Computed values

GGA-PBE run on BLi2NNi in Cmcm, no. 63 finished: mass density = 3.12 g/cm3, E_compound − E_competing phases = 135 meV per atom, atomization energy per atom = 4.36 eV per atom, N(E_F) = 0.08 per eV per atom
r²SCAN run on titanium lead carbide (Ti2Pb2C) in P63/mmc, no. 194 finished: mass density = 9.17 g/cm3, E_compound − E_competing phases = 109 meV per atom, N(E_F) = 0.73 per eV per atom
r²SCAN run on intermetallic Mn7Rh2 in C2/m, no. 12 finished: mass density = 7.68 g/cm3, atomization energy per atom = 3.99 eV per atom, N(E_F) = 0.437 per eV per atom
GGA-PBE run on magnesium tungsten boride (Mg3W2B10) in P6/mmm, no. 191 finished: mass density = 6.58 g/cm3, E_compound − E_competing phases = -1 meV per atom, atomization energy per atom = 5.80 eV per atom, N(E_F) = 0.23 per eV per atom
r²SCAN run on Rb2MoF5 in P4/mmm finished: mass density = 3.70 g/cm3, E_compound − E_competing phases = 38 meV per atom, atomization energy per atom = 4.28 eV per atom
r2SCAN+U run on RaV2F6 in P63/mmc finished: mass density = 5.05 g/cm3, E_compound − E_competing phases = 62 meV per atom
r²SCAN run on NaSr2GdTe4 in R-3m finished: mass density = 5.02 g/cm3, E_compound − E_competing phases = 132 meV per atom, atomization energy per atom = 3.89 eV per atom
r2SCAN+rVV10 run on F6H2NaO6P3 in C2/c, no. 15 finished: mass density = 2.27 g/cm3, atomization energy per atom = 4.55 eV per atom
r2SCAN+rVV10 run on silver gallium iodide (AgGaI4) in P-42c, no. 112 finished: mass density = 5.00 g/cm3, E_compound − E_competing phases = 13 meV per atom, atomization energy per atom = 2.47 eV per atom
r2SCAN+U run on potassium cobalt palladium fluoride (K2CoPdF6) in P4/m, no. 83 finished: mass density = 4.13 g/cm3, E_compound − E_competing phases = 8 meV per atom
r²SCAN run on molybdenum rhodium iridium boride (MoRh5IrB3) in Cmc21, no. 36 finished: mass density = 11.70 g/cm3, E_compound − E_competing phases = 71 meV per atom, atomization energy per atom = 6.16 eV per atom, N(E_F) = 0.72 per eV per atom
r2SCAN+U run on barium iron aluminum oxide (BaFeAlO4) in Pm, no. 6 finished: mass density = 4.33 g/cm3, E_compound − E_competing phases = 17 meV per atom
r²SCAN run on Rb2Li2GeO4 in P-1 finished: mass density = 3.96 g/cm3, E_compound − E_competing phases = -29 meV per atom, atomization energy per atom = 4.20 eV per atom
GGA-PBE run on ytterbium bismuth nitride (Yb3BiN) in Pm-3m, no. 221 finished: mass density = 10.78 g/cm3, atomization energy per atom = 3.57 eV per atom, N(E_F) = 0.93 per eV per atom
r²SCAN run on As2MnO6 in P-31m, no. 162 finished: mass density = 5.32 g/cm3, E_compound − E_competing phases = -15 meV per atom, atomization energy per atom = 4.42 eV per atom
r²SCAN run on lead platinum fluoride (PbPtF6) in R-3, no. 148 finished: mass density = 8.16 g/cm3, E_compound − E_competing phases = -138 meV per atom, atomization energy per atom = 3.72 eV per atom [lab value: PbPtF6 (BaGeF6 type, R-3m): density 7.98 g/cm³ (powder)]
GGA-PBE run on intermetallic V5Mo3MnSn in Cm, no. 8 finished: mass density = 8.21 g/cm3, E_compound − E_competing phases = 45 meV per atom, atomization energy per atom = 5.37 eV per atom, N(E_F) = 0.65 per eV per atom
GGA-PBE run on Cs2AgVS4 in Fddd finished: mass density = 3.50 g/cm3, E_compound − E_competing phases = -53 meV per atom, atomization energy per atom = 3.71 eV per atom
r²SCAN run on magnesium beryllium telluride (MgBeTe2) in Pna21, no. 33 finished: mass density = 4.31 g/cm3, E_compound − E_competing phases = 37 meV per atom, atomization energy per atom = 3.24 eV per atom
r²SCAN run on francium rubidium hafnium fluoride (FrRbHfF6) in F-43m, no. 216 finished: mass density = 5.18 g/cm3
r²SCAN run on UO3 in P4/mbm, no spin finished: mass density = 6.53 g/cm3, atomization energy per atom = 6.73 eV per atom [lab value: UO3 (monoclinic): density 8.017 g/cm³]
r²SCAN run on terbium cobalt boride (TbCo3B2) in P6/mmm, no. 191 finished: mass density = 9.22 g/cm3, E_compound − E_competing phases = 28 meV per atom, N(E_F) = 0.33 per eV per atom
r²SCAN run on intermetallic LuAuIn in F-43m, no. 216 finished: mass density = 11.03 g/cm3, E_compound − E_competing phases = 73 meV per atom, atomization energy per atom = 4.11 eV per atom, N(E_F) = 0.98 per eV per atom
GGA-PBE run on europium rhenium boride (EuRe4B4) in P42212, no. 94 finished: mass density = 13.26 g/cm3, E_compound − E_competing phases = 10 meV per atom, atomization energy per atom = 6.78 eV per atom, N(E_F) = 0.62 per eV per atom